First-principles data

When the added Ni atom (originally bonded to 4 Cl) carrying 2 PMe3 on NiCl2(10-14) with one added NiCl2 unit (1.44 nm² cell) is calculated with r2SCAN+rVV10 (remark: another spin state is close in energy), the Bader charge on Ni is 0.57 e, the net Bader charge of all ligands is 0.73 e, the displacement of the Ni atom away from the surface is 1.13 angstrom, the shortest nickel–surface bond length is 2.14 angstrom and the number of bonds still linking the Ni atom to the surface is 2.